Computed values

Au3Pd2In in P-6m2 by PBEsol => density of states within about 0.2 eV of the Fermi level 0.411 states/eV per atom, shear modulus (Hill average) 34.34 GPa, Young's modulus (Hill average) 95.93 GPa, elastic constant C11 173.3 GPa, elastic constant C12 133.3 GPa, elastic constant C13 134.2 GPa